Calculated properties

[GGA-PBEsol] Sc2InAlN4 [C2/m]: elastic-constant Debye temperature T_D = 727.6 K
[GGA-PBE] LaSc2S4Br [No. 123]: elastic-constant Debye temperature T_D = 242.7 K
[r²SCAN] δ-WN: elastic-constant Debye temperature T_D = 514.9 K
[GGA-PBEsol] Co [Fm-3m]: elastic-constant Debye temperature T_D = 523.7 K [experiment: Debye temperature 410 K (cubic)]